Calculated properties

r2SCAN predicts that Mg<sub>Si</sub> in 4H-silicon carbide (4H polytype, charge -2, C3v symmetry, local vibrational mode: the highest of 4, mostly of atoms other than the defect's Mg, 2-fold degenerate) (remark: may lie within the host's longitudinal optical band) has a harmonic vibrational frequency of 968 1/cm.

PBEsol predicts that the band of the bend of NH bonded to two Si (mixed with the antisymmetric Si-N stretch of NH bonded to two Si; one mode per cell) at the reacting site after the step N-H* + Hf(NMe2)4 → N-Hf(NMe2)3* + HNMe2 on β-Si3N4(0001) with 6.0 NH2 and 6.0 NH per nm² (1.5 nm² cell) (remark: such values missed their lab check in r2SCAN+rVV10; the product may have lower forms) has a harmonic frequency of 1113 1/cm.

r2SCAN+rVV10 predicts that a gain peak (mostly the antisymmetric stretch of H bonded to two Si) in the infrared difference spectrum (after less before, reacting groups only, field normal to the surface, 20 cm-1 line width) of the step SiH3* → SiH* + H2(g) (at two bonded surface atoms (Si-SiH3 and Si-H)) on otherwise H-terminated Si(110) (1.3 nm² cell) (remark: the product may have lower forms) has a harmonic frequency of 1567 1/cm.

RPBE at r2SCAN's lattice predicts that a nearest-neighbor C<sub>Al</sub>–O<sub>i</sub> pair in sapphire (alumina) (charge -1, C1 symmetry, local vibrational mode: the 2nd highest of 3, mainly a stretch of O-C) (remark: its lab check passed, but had no case like this) has a harmonic vibrational frequency of 1166 1/cm.

rev-vdW-DF2 predicts that the band of the Hf-N stretch of N bonded to two C and Hf (mixed with the rock of CH3 bonded to N; the higher in wavenumber of 2 such; one mode per cell) at the reacting site before the step O-H* + O-Hf(C5H5)(NMe2)2* → (O)2Hf(C5H5)(NMe2)* + HNMe2 (earlier: HfCp(NMe2)3 binds at O-H and loses NMe2 as HNMe2) on amorphous SiO<sub>2</sub> slab bearing 4.1 OH per square nanometer of surface (1.5 nm² cell) (remark: such values missed their lab check in r2SCAN+rVV10; one small patch, and a learned potential made the glass) has a harmonic frequency of 534 1/cm.

r2SCAN gives a nearest-neighbor Al<sub>Hf</sub>–H<sub>i</sub> pair in monoclinic hafnium oxide (P2<sub>1</sub>/c) (charge -2, C1 symmetry, local vibrational mode: the highest of 3) a harmonic vibrational frequency of 1408 1/cm and a harmonic frequency with the defect's H replaced by D of 1014 1/cm.

RPBE at r2SCAN's lattice predicts that a nearest-neighbor H<sub>i</sub>–O<sub>i</sub> pair in monoclinic gallium oxide (charge -1, C1 but nearly Cs symmetry, local vibrational mode: the highest of 5, mainly a stretch of O-H) (remark: rough, as the stretch pulls hard on its neighbours) has a harmonic vibrational frequency of 2904 1/cm.